Computed values

XeF2 on amorphous SiO2 with 4.1 OH/nm², coverage 0.69 per nm², reacted: split into XeF (on O) and F (on Si), 1 Xe-F bond opened by HSE06-D3//r2SCAN+rVV10 (remark: the same calculation in r2SCAN+rVV10 missed its lab check; one small patch, and a learned potential made the glass; the surface is metastable, as it has a lower form; other products may be lower) -> reactive adsorption energy E_ads vs. gas-phase adsorbate (more negative = stronger binding) -1.07 eV
amorphous In-Ga-Zn-O (In:Ga:Zn = 1:1:2), O atom (bonded to 1 Ga and 3 Zn; 2.82 Å from the defect) at an O vacancy holding one H (charge +1; as H on metal; the missing O was bonded to 2 Ga and 1 Zn; nearest metals Ga at 1.7 Å, Ga at 1.9 Å, Zn at 2.0 Å, In at 3.2 Å and Zn at 3.4 Å) by LAK on r2SCAN geometries (remark: such values missed their lab check; a learned potential made the glass) -> ¹⁷O NMR quadrupolar coupling parameter C_Q 2.43 MHz
bare W(110), HfCl4 adsorbed on a full inhibitor layer of diethyl disulfide (bound by Et2S2 → 2 C2H5S*; 2.7 per nm²), 1.48 nm² cell, gas at 10 Pa by transition-state theory on r2SCAN+rVV10 (remark: not checked against measurements; with estimated vibrations) -> log10(equilibrium coverage) of the molecularly adsorbed species at 250 °C, as a fraction of sites and with reactions neglected -9.1
loss of one I atom from adsorbed Al(C2H5)I2 to the surface, forming Al(C2H5)I* and I*, on Al-terminated CuAl2(001) (θ phase) by r2SCAN+rVV10//rev-vdW-DF2 (remark: this method puts whole depositions too far uphill) -> reaction energy relative to isolated adsorbed species, without coadsorbate interactions -0.10 eV
isolated He⁰–Rh⁰ atom pair, different orbitals for different spins, lowest state found by scalar-relativistic Hartree-Fock (remark: unlike r2SCAN's) -> Nα − Nβ at R = 1.4 Å 3, Nα − Nβ at R = 1.5 Å 3, Nα − Nβ at R = 1.6 Å 3, Nα − Nβ at R = 1.8 Å 3
bare copper(111), RuO4 adsorbed on a full inhibitor layer of methanesulfonic acid (bound by MeSO3H → CH3SO3* + ½ H2; 5.4 per nm²), surface cell area 1.48 nm² by r2SCAN+rVV10 (remark: the adsorbed precursor has a lower state, perhaps behind a barrier; the adsorbed precursor is ionized, so this holds only at about one per cell; the inhibitors move aside, over an unknown barrier; the reference layer relaxed to a lower form) -> d_min(O_molecule–H_inhibitor) 2.33 Å, vertical position of the precursor's Ru atom relative to the topmost non-hydrogen atom of the unperturbed layer, positive above 2.6 Å, net charge of the adsorbed molecule by Bader charge analysis -0.43 e
unsupported (0001) slab of corundum-type α-Ga2O3 (space group R-3c) containing 6 cation layers, planes indexed using lattice constants 5.0, 5.0, 13.4 Å, after adsorption of 1 HF on each face of the 22 Å² cell by one-shot HSE06 on r2SCAN+rVV10 orbitals and geometries (remark: not checked against measurements) -> surface energy (mean of both faces, relative to the crystal and free HF at 0 K) 0.04 J m-2, energy relative to the bulk β (C2/m) phase and free HF at 0 K 80.6 meV per cation, energy of the crystal that it was cut from relative to the bulk β (C2/m) phase 72.4 meV per cation, total-energy change on adsorption per HF added to the pristine slab (negative if stabilizing) -1.385 eV
Co(CO)(NO)(a) → Co(CO)(a) + NO(a), CoSi(100), Co/Si termination by optB88-vdW//rev-vdW-DF2 (remark: this method puts whole depositions too far uphill) -> reaction energy relative to isolated adsorbed species, without coadsorbate interactions 0.62 eV
second intermediate in the aqueous cleavage of the Ti-O bond of Ti(OH)3-OSi(OH)3 (a cluster model of a silicate of Ti) by H3PO4, 3 further explicit waters, etchant at 1 mol/L, a path on which the metal first binds the new group; at this point: with the bond whole and a new group other than water on the metal by B3LYP-D4/C-PCM -> Ti–O(leaving group) distance 2.279 Å
CH2C(CH2)CCH on the Ru/Si-terminated CsCl-type RuSi(110) surface by optB88-vdW//rev-vdW-DF2 (remark: the same calculation in rev-vdW-DF2 missed its lab check) -> formation energy relative to CH4(g) and H2(g) 5.82 eV
solid W(C3H5N)(MeCN)Cl4 (C3H5N has SMILES C=CC[N-2]), molecular crystal, space group P21, 2 formula units per primitive cell, an ordered model of a disordered crystal by rev-vdW-DF2 (remark: this method missed its lab check on differences between like compounds; a free molecule has an imaginary mode) -> ΔE_ZPE (gas minus crystal) -3.1 kJ mol⁻¹
bare Si0.5Ge0.5(100), with buckled dimers (p(2×2)), surface Si atom (bonded to Si and 2 Ge, and to I of the adsorbate; 0.6 Å below the adsorbate-free surface's top heavy atom) beside reacted SiH2I2 (split into H2ISi (on Ge and Si) and I (on Si)), coverage 0.82 per nm² by PBEsol ΔSCF on r2SCAN+rVV10 geometries (remark: its lab check passed, but had no case like this; one random arrangement of the alloy; other products may be lower) -> Si 2p3/2 core-electron binding energy (CEBE) from the adsorbate-free substrate's vacuum level on a scale anchored to one measured line 104.80 eV, ΔBE(Si 2p3/2) vs. the substrate peak 0.50 eV